cobalt impurity at the CSL Σ5 (210)[001] symmetric tilt boundary in fcc copper, replacing Cu at the most compressed boundary site, coverage of one solute atom per 0.86 nm² / DFT-r2SCAN (remark: this method missed its lab check) / solute segregation energy, referenced to a substitutional site in bulk Cu (negative values favour segregation) 0.00 eV